* a Si dangling bond (backed by two Si and one O) with added F near the interface of HfO2/SiO2 on Si(001) (model 2), 0.6 Å into the Si from interface 4, the lower (001) face of Si against SiO2: HISS (remark: one site in one model; the site was built around H, so may be tight; a lower structure may be missing; not checked against measurements) energy released on binding a free F atom, with the defect in charge state 0 both before and after 6.30 eV, fluorine binding energy referenced to the free atom for a Fermi level at the silicon valence band edge (positive when bound) 6.00 eV, energy required to remove F as a free atom with E_F at the center of the Si bandgap 6.30 eV, binding energy relative to an isolated F atom with the Fermi level at the Si conduction band minimum (positive = bound) 6.30 eV
* H-covered 4H-SiC(0001), reaction H(g) + H* → H2(g) (abstraction by a radical) at a surface Si atom, 0.98 nm² cell: ωB97M-V//r2SCAN+rVV10 (remark: not checked against measurements) adsorption energy before reaction (negative if bound) 0.06 eV, energy of reaction between isolated reactants and isolated products -0.53 eV, E_rxn with the gaseous product still adsorbed, relative to the separated reactants -0.57 eV, desorption energy of the gaseous product 0.04 eV
* gas-phase reaction e + VI → V⁺ + I + 2e: r2SCAN-D4//ωB97X-D3(BJ) (remark: not checked against measurements; includes a large, rough spin-orbit shift) thermochemical threshold at 0 K 9.99 eV
* HF_ads → F_ads + H_ads on Al3Ta(110), Al-terminated: rev-vdW-DF2 (remark: not checked against measurements) ΔE_rxn (species adsorbed separately) -1.32 eV
* layered hexagonal (held flat) AlN with Li on 16.7% of the cation sites and V on 16.7% of the cation sites, stress-free, one quasi-random Al32Li8V8N48 cell: LDA (remark: not checked against measurements; an electronic state is unsure) lattice parameter a 3.295 Å, lattice constant c 4.093 Å
* Si(001) surface with a 2×1 surface unit cell and H termination, reaction Si3H8(g) + H* → Si2H5* + SiH4(g) (exchange with a surface group; the molecule's Si atom gives one of its own H atoms to the leaving group, and takes the surface's) at a surface Si atom, 2.36 nm² slab cell: transition-state theory on HSE06-D3(BJ)//r2SCAN+rVV10 (remark: not checked against measurements) log10 of the reaction rate per free site in s⁻¹ from the gas at 1 Torr and 400 °C -6.4, log10 of the reaction rate per free site in s⁻¹ from the gas at 1 Torr and 600 °C -4.6, log10 of the reaction rate per free site in s⁻¹ from the gas at 1 Torr and 800 °C -3.4, log10 of the reaction rate per free site in s⁻¹ from the gas at 1 Torr and 1000 °C -2.6, log10(k/s⁻¹) from the adsorbed state at 400 °C 1.0, log10(k/s⁻¹) from the adsorbed state at 600 °C 3.7
* amorphous Ta2O5 with 4.7 OH/nm², H2 adsorbed on a full inhibitor layer of trimethoxy(propyl)silane (bound by Si(nPr)(OMe)3 + H* → SiC5H13O2* + CH4O; 1.6 per nm²), lateral cell area: 1.27 nm²: HSE06-D3(BJ)//r2SCAN+rVV10 (remark: r2SCAN+rVV10 missed its lab check on layers' densities and losses; one patch of a glass that a learned potential made; the slab has a lower form) molecular adsorption energy, E(surface + molecule) − E(surface) − E(molecule) -0.10 eV
* surface obtained by adsorbing 2.5 HCl per nm² on bare a-HfO2, reaction HCl(g) → HCl(surface, split or whole), lateral cell area of 1.20 nm²: RPBE//r2SCAN+rVV10 (remark: not checked against measurements; a rebuilt layer, which a real surface needn't reach; one patch of a glass that a learned potential made) mean energy of reaction for building up this coverage from zero -1.15 eV, interval-averaged reaction energy (coverage from 0.8/nm² to the current coverage) -0.81 eV